Calculated properties

## cubic NaK2BF6 in #225
r²SCAN, of the electrons alone, at long wavelengths results
refractive index: 1.438
birefringence: 0.000

## LiMg2AlO4 in Cmmm
r²SCAN results
density: 3.50 g/cm³
energy above competing phases: 11 meV/atom
cohesive energy: 5.45 eV/atom